Zr5Mn4Ir (space group P4/mmm), 193Ir Mössbauer spectrum / r²SCAN / quadrupole splitting (QS) at the Ir site: 0.26 mm/s / electric field gradient Vzz at Ir: 1.71 ×10²¹ V/m² / electric field gradient asymmetry η at the iridium nucleus: 0.00